[PBEsol on HSE06 geometries] zircon-type hafnium silicate, B_Si, charge +1, spin 1, about C2v symmetry, nucleus: O with 1 B at 1.41 Å and 2 Hf at 2.17 to 2.28 Å, 2.46 Å from the atom with the most spin, mean of 2 alike (remark: a lower, rearranged state exists; another electronic state than HSE06's): isotropic ¹⁷O hyperfine coupling a = -1.59 MHz, axial ¹⁷O hyperfine coupling b (A∥ = a + 2b) = 6.87 MHz, quadrupole coupling eQVzz/h of ¹⁷O = -2.13 MHz, net spin on the atom (in its Voronoi cell) = 0.176 electrons
[DD-PBE0 on HSE06 geometries] 4H-silicon carbide, nearest-neighbor Cl_C–V_Si pair, 4H polytype, charge +1, spin 1, on the hexagonal site of Si and the quasi-cubic site of C, about Cs symmetry, nucleus: Si with 4 C at 1.83 to 1.91 Å, 1.83 Å from the atom with the most spin, mean of 2 alike (remark: the isotropic part lacks core polarization): isotropic ²⁹Si hyperfine coupling a = 12.5 MHz, axial ²⁹Si hyperfine coupling b (A∥ = a + 2b) = -0.07 MHz
[PBEsol (partly with r²SCAN force constants) + T-matrix and Boltzmann transport] c-indium oxide, Fe_In, In site with S6 symmetry, neutral charge state, 5 unpaired electrons (remark: the same calculation in r2SCAN missed its lab check; leaves out scattering by the defect's spin or reorientation): threshold defect concentration (lowering the lattice thermal conductivity at 300 K by 10%) = 4e+20 cm⁻³
[GGA-PBEsol] aluminum nitride (space group P6_3mc, no. 186), ordered alloy with C substituting for 1 of 8 N atoms, wurtzite structure, neutral Al8N7C cell of symmetry Cm, in shear on (10-10) along [-12-10], other stresses relaxed (remark: the magnetic moment jumps along the path; the cell distorts with no load, and only one orientation of that was followed): true shear stress (at 1.4% shear strain) = 1.17 GPa, true shear stress (at 3.5% shear strain) = 2.79 GPa, true shear stress (at 7% shear strain) = 5.00 GPa, true shear stress (at 10.5% shear strain) = 8.02 GPa, true shear stress (at 14% shear strain) = 10.7 GPa, true shear stress (at 17.5% shear strain) = 12.7 GPa
[transition-state theory on ωB97M-V//r²SCAN+rVV10] non-crystalline SiO2 with 4.1 surface OH groups per square nanometer, reaction O-H* + SiMe2(nBu)(NMe2) → O-SiMe2(nBu)* + HNMe2 (SiMe2(nBu)(NMe2) = butyl(dimethylamino)dimethylsilane), 1.45 nm² surface unit cell, gas-phase pressure of 10 Pa (remark: r2SCAN+rVV10 missed its lab check on sticking probabilities; one patch of a glass that a learned potential made; the slab has a lower form; with estimated vibrations): log10 of the net rate per site in s⁻¹, ignoring competing reactions (150 °C) = 2.6, log10 of the net rate per site in s⁻¹, ignoring competing reactions (250 °C) = 1.4, log10 of the net rate per site in s⁻¹, ignoring competing reactions (350 °C) = 0.6, log10 of the net rate per site in s⁻¹, ignoring competing reactions (450 °C) = 0.0
[RPBE] Al3Ru2 (space group I4/mmm, no. 139) (remark: not checked against measurements; uses lower magnetic states in which it wasn't relaxed): Schottky defect formation energy per formula unit (defects far apart) = 9.77 eV, antisite pair formation energy (defects far apart) = 3.54 eV, Ru Frenkel pair formation energy (defects far apart) = 7.59 eV, Al Frenkel pair formation energy (defects far apart) = 6.84 eV
[r²SCAN ΔSCF on r²SCAN+rVV10 geometries] bare Cu(111), C atom (bonded to H and 2 C; one of 2 alike) of intact adsorbed thiophene, coverage 1.14 per nm² (remark: its lab check passed, but had no case like this): core-level C 1s binding energy (from the Fermi level, calibrated to one measured line) = 284.68 eV
[PBEsol ΔSCF on HSE06 geometries] SiO2/Si(001), Si atom (bonded to 1 F at 1.59 Å, 1 O at 1.62 Å and 2 Si at 2.32 to 2.33 Å; bonded to the added F; 1.3 Å into the Si from the interface) at a Si dangling bond (backed by two Si and one O) with added F (charge 0; 0.7 Å into the Si from the interface) in a stack (remark: atoms' shifts narrowly missed their lab check; one small model of the interface; the frozen core made Si's shifts 12% too large in test molecules): core-level Si 2p binding-energy shift (relative to the same atom without the defect) = 0.76 eV, initial-state part of the Si 2p shift (relative to the same atom without the defect) = 0.62 eV, final-state (screening) part of the Si 2p shift (relative to the same atom without the defect) = 0.14 eV
[DD-RSH-CAM] ordered In0.75Al0.25As (space group P-43m, no. 215), P_i, ordered phase of the alloy (remark: a lower state may be missing; spin-orbit coupling matters here, and is left out; this method missed its lab check): transition level above valence band (+1/0) = 0.87 eV, transition level below conduction band (+1/0) = 0.29 eV
[GGA-PBEsol] pseudomorphic Rh/Pt(110) (remark: the same calculation in r2SCAN+rVV10 missed its lab check on wetting): energy per atom to add monolayer 1 from the unstrained bulk metal (negative if it wets) = 0.25 eV, energy per atom to add monolayer 2 from the unstrained bulk metal = 0.19 eV, energy per atom to add monolayer 3 from the unstrained bulk metal = 0.02 eV, change in surface energy from the first monolayer, against the bulk metal = 0.36 J/m², binding energy per atom of the first monolayer against free atoms (positive if bound) = 6.43 eV, energy per atom to bury the first monolayer under the substrate's top layer = -0.16 eV
[r²SCAN+rVV10] hydroxylated m-HfO2(-111) slab with 2.3 singly coordinated and 2.3 bridge-bonded OH groups per nm² of surface, surface O atom (bonded to Hf, and to Hf of the adsorbate; 0.3 Å above the adsorbate-free surface's top heavy atom) beside the adsorbed product of the step O-H* + O-Hf(NEt2)3* → (O)2Hf(NEt2)2* + HNEt2 (earlier: Hf(NEt2)4 binds at O-H and loses NEt2 as HNEt2), surface concentration Γ = 0.76 nm⁻² (remark: the product may have lower forms): bond length O-Hf = 2.00 Å, bond length O-Hf (to the adsorbate) = 1.93 Å
[r²SCAN+rVV10//rev-vdW-DF2] CCHCHCHCHCC(ads) → CCHCHCCHCC(ads) + H(ads) on the Mo(110) surface (remark: not checked against measurements): reaction energy (each species adsorbed separately) = -0.36 eV
[DFT-LDA] Cr-doped polar orthorhombic ZrO2 (Pca2₁) with Cr on 12.5% of cation sites and charge-compensating vacancies on 3.12% of O sites, σ = 0, one Zr28Cr4O62 SQS supercell, coherent polarization reversal with polar/spacer layer exchange (remark: not checked against measurements): switching barrier = 63.1 meV per formula unit, energy of the reversed state relative to the start, with the dopants left in place = 39.0 meV per formula unit, spontaneous polarization (half the charge switched along c) = 44.9 μC/cm²
[RPBE + a Boltzmann size-effect model] Au3Cu (space group Pm-3m, no. 221), no grain boundaries, completely diffuse surface scattering, orientation average (remark: not checked against measurements; its bulk resistivity comes from a calculation that missed its lab check): square-wire resistivity at 295 K (5 nm wide) = 25.6 μΩ cm, square-wire resistivity at 295 K (10 nm wide) = 15.4 μΩ cm, square-wire resistivity at 295 K (20 nm wide) = 10.3 μΩ cm, square-wire resistivity at 295 K (50 nm wide) = 7.11 μΩ cm
[detailed balance with unit sticking on optB88-vdW//rev-vdW-DF2] CH3NH2(ads) on Rh(111) (remark: the same calculation in rev-vdW-DF2 missed its lab check on binding energies): log10 of the desorption rate constant in s⁻¹ (200 °C) = 3.0, log10 of the desorption rate constant in s⁻¹ (300 °C) = 5.3, log10 of the desorption rate constant in s⁻¹ (400 °C) = 6.9
[DD-r²SCAN] A-lanthanum oxide, nearest-neighbor V_La–H_i pair, lowest-energy configuration for each charge state (remark: the pair may not be bound; not checked against measurements): lowest principal value of the elastic dipole (positive if it expands the crystal) (charge -4, Fermi level at the valence band top) = 8.6 eV, middle principal value of the elastic dipole (positive if it expands the crystal) (charge -4, Fermi level at the valence band top) = 20.0 eV, highest principal value of the elastic dipole (positive if it expands the crystal) (charge -4, Fermi level at the valence band top) = 20.1 eV